First-principles data

GGA-PBEsol gives Ge(Sn) (site 1 of 3) in Ba2CuZn3Sn4 [C222] (1 out of 12) an electronic DOS in a window of about ±0.4 eV centered on the Fermi energy of 0.326 states/eV per atom. TASK gives YIn6 [P4/nbm] an electronic DOS in a window of about ±0.4 eV centered on the Fermi energy of 0.212 states/eV per atom. r2SCAN meta-GGA gives Pb(Tl) (site 2 of 2) in NaTl3Cu4Te2O12 [C2/m] (1 out of 6) (remark: not the ground state) a total magnetization of the cell of 7 μ_B and a largest atomic spin magnetic moment of 0.613 μ_B. r2SCAN meta-GGA predicts that a 2D form of AuCoF6 has a largest atomic spin magnetic moment of 2.996 μ_B.